compound	space group	case	expt.	theory	remark	result
(11-20) Mg₂SSe surface	R-3m	9.4 Å film	-	r2SCAN meta-GGA	-	E_vac − E_VBM 5.1 eV
HfTaZr2Fe8	P3m1	-	-	r2SCAN meta-GGA	doubtful: it includes the strain energy of another functional's geometry	formation energy -0.1 eV per atom
(11-20) Cd₂HgSeTe₂ surface	P3m1	4.5 Å film	-	DFT-LDA	doubtful: it includes the strain energy of another functional's geometry	surface energy γ 0.3 J/m^2
Cd₇S₅Te₂	Cm	bismuth-on-tellurium substitution (site 2 of 2), 1 in 6	-	DFT-LDA	-	lattice parameter a 7.230 Å; b 4.174 Å; length of lattice vector c 24.46 Å; ⟨dNN⟩ (dopant site, 4-fold coordination) 2.755 Å; atomic volume change ΔΩ/Ω0 0.080 %
LaCu₂Si₂	I4/mmm	-	-	DFT (PBEsol)	-	DOS within ~0.4 eV of EF 0.271 states/eV per atom
SnHf₂SiO₈	Imm2	neutral hafnium vacancy (site 1 of 2), 24-atom cell	-	DFT (PBEsol)	-	average nearest-neighbor outward relaxation at the defect site 0.147 Å; maximum host-atom displacement 0.235 Å
GaAlSb₂	Pm	neutral gallium vacancy (site 2 of 3), 24-atom cell, from the pure elements	-	r2SCAN meta-GGA	doubtful	defect formation energy 2.5 eV
fluorite-type cobalt disilicide	-	neutral silicon on the cobalt site, 24-atom cell	-	r2SCAN meta-GGA	-	DOS within ~0.4 eV of EF 0.234 states/eV per atom
Zn2SiO4	Pbam	(010) surface, 4.7 Å film	-	r2SCAN meta-GGA	-	surface energy γ 1.2 J/m^2
cubic gallium phosphide	-	neutral phosphorus vacancy, 32-atom cell, P-rich	-	DFT (PBE)	doubtful: it includes the strain energy of another functional's geometry	defect formation energy 3.3 eV
Ge₂Y₂Te₅	P-3m1	neutral interstitial yttrium, 36-atom cell, from the pure elements	-	PET-OMat-S (machine-learned potential)	doubtful: it includes the strain energy of another functional's geometry	defect formation energy -1.9 eV
ZnI₂O₆	P3	-	-	HSE06@PBE	-	theoretical lowest direct bandgap 4.489 eV
VSnS₄	C2/m	nanosheet, 2 layers	-	PBE+D3(BJ)	-	mean nearest-neighbor separation 2.390 Å; thickness excluding van der Waals radii 8.418 Å; average layer-to-layer distance 5.494 Å
NiRuCuAl	F-43m	-	-	DFT (PBE)	-	lattice parameter a 5.882 Å
eta-AuSn₄	Ccce	-	AuSn4 (η, PtSn4 type, Aea2): formation enthalpy = -39.5 kJ/mol, or -0.0819 eV/atom	PET-OMat-S (machine-learned potential)	-	formation energy -0.1 eV per atom
(100) PdNiSi₂ surface	Pmn2₁	10.2 Å film	-	MACE-MPA-0 (machine-learned potential)	-	surface energy γ 1.5 J/m^2
FeCo₅	P2/m	-	-	DFT (PBEsol)	-	DOS within ~0.2 eV of EF 0.987 states/eV per atom; spin polarization near EF -69.10 %; largest single-site spin moment (m_max) 2.500 μ_B
RuRh3	Pm-3m	-	-	PET-OMAD-S (machine-learned potential)	-	volume per atom 13 Å^3/atom
(311) PdAl₂ surface	Fm-3m	5.3 Å film	-	DFT (PBEsol)	-	surface energy γ 1.7 J/m^2
Ca2Mg4AsN3	P1	Zn substituting for Ca (5-fold site), 1 in 6	-	HSE06 hybrid DFT	-	theoretical widest band gap in the vicinity of the Fermi level 1.166 eV; theoretical energy gap between occupied and unoccupied states 1.166 eV
c-boron phosphide	-	neutral phosphorus vacancy, 32-atom cell	-	LAK	-	largest single-site spin moment (m_max) 0.112 μ_B
nickel disilicide	Fm-3m	-	-	AM05	doubtful	DOS within ~0.4 eV of EF 0.325 states/eV per atom
Rb₂TeSe₄	C2/m	-	-	HSE06@PBE	-	theoretical electronic band gap 1.5 eV
alumina	-	(0001)-oriented slab, about 13 Å thick	-	HSE06@PBE	-	theoretical lowest direct bandgap 6.582 eV